{"compound": "orthorhombic ordered Cu2Te0.5Se2.5", "space_group": "Pmmn", "system": "P_{Se} (next to 4 Cu), 1 out of 20", "method": "DFT-r2SCAN", "ΔE_sub [eV]": 0.78}
{"compound": "tetragonal Na4InBr5", "space_group": "I4/m", "system": "(110)-oriented surface, 13.5-Å-thick slab", "method": "SevenNet-l3i5 (machine-learned potential)", "γ_surf [J m⁻²]": 0.19}
{"compound": "Sr3Ga2P4", "space_group": "C2/c", "method": "r²SCAN+SOC", "calculated largest energy gap near the Fermi level [eV]": 1.425, "calculated energy gap between occupied and unoccupied states [eV]": 1.425}
{"compound": "YBiMo2N6", "space_group": "C2/c", "method": "PET-MAD-S 1.6 (machine-learned potential)", "incompressibility [GPa]": 69}
{"compound": "TiPt2Ga", "space_group": "Pmmn", "system": "Ge substituting for Ga, 1 in 8", "method": "DFT-r2SCAN", "ΔE_sub [eV]": 0.73}
{"compound": "NaAgN2O4", "space_group": "Fdd2", "system": "(100) surface, 5.8 Å film", "method": "DFT-r2SCAN", "remark": "doubtful: the cells may differ in a second way, such as a distortion that only some of them made, so their differences needn't come from the stated change", "E_vac − E_CBM [eV]": 3.55}
{"compound": "rhombohedral Sc3Pd4Ag", "space_group": "R-3m", "system": "neutral Vac_{Pd} (next to 3 Ag, 6 Pd and 5 Sc), 32-site supercell, all Δμ = 0 relative to the elemental phases", "method": "optB88-vdW", "remark": "doubtful: it includes the strain energy of another functional's geometry", "defect formation enthalpy ΔH_f [eV]": 1.52}
{"compound": "monoclinic TaMo10", "space_group": "C2/m", "system": "(100)-oriented surface, 5.6-Å-thick slab", "method": "DFT-PBEsol", "electron work function [eV]": 3.82}